First-principles data

| Compound | Space group | Functional | Result | experiment |
|---|---|---|---|---|
| α-bismuth(I) iodide | - | r2SCAN+rVV10 | maximum eigenvalue of the hole effective-mass tensor 27.74 m0; energy separation between the highest and second-highest valence bands at the VBM k-point 0.11 eV; closest approach in energy of the next band to the lowest conduction band in the vicinity of the CBM 0.03 eV; closest approach in energy of the top valence band to the next lower band around the VBM 0.08 eV; mean effective mass m* of the heavier charge carrier 0.70 m0 | - |
| lead(II) orthovanadate | R-3m | r2SCAN | maximum eigenvalue of the hole effective-mass tensor 3.39 m0; energy separation between the highest and second-highest valence bands at the VBM k-point 0.66 eV; closest approach in energy of the next band to the lowest conduction band in the vicinity of the CBM 0.00 eV; closest approach in energy of the top valence band to the next lower band around the VBM 0.41 eV; complexity factor Nv*K* for electrons 3.5 | - |
| WBeN2 | P6_3mc | r2SCAN | maximum eigenvalue of the hole effective-mass tensor 0.83 m0; energy separation between the highest and second-highest valence bands at the VBM k-point 1.40 eV; closest approach in energy of the next band to the lowest conduction band in the vicinity of the CBM 0.01 eV; closest approach in energy of the top valence band to the next lower band around the VBM 0.94 eV | - |
| wurtzite AlSb | P63mc | r2SCAN+rVV10 | maximum eigenvalue of the hole effective-mass tensor 0.81 m0; energy separation between the highest and second-highest valence bands at the VBM k-point 0.00 eV; closest approach in energy of the next band to the lowest conduction band in the vicinity of the CBM 0.13 eV; closest approach in energy of the top valence band to the next lower band around the VBM 0.00 eV; abs(Ec↑ − Ec↓) 0.00 eV; energy separation between the VBM and the opposite-spin valence band edge 0.00 eV | AlSb (F-43m): hole mass 0.4 m_e |